Simulation summary

crystal	symmetry	method	result
Ca3LaAs3	R3c	r2SCAN meta-GGA	net magnetic moment μ 0.00 μ_B/atom
IrSb	P63/mmc	r2SCAN meta-GGA	formation energy from the elements -0.23 eV/atom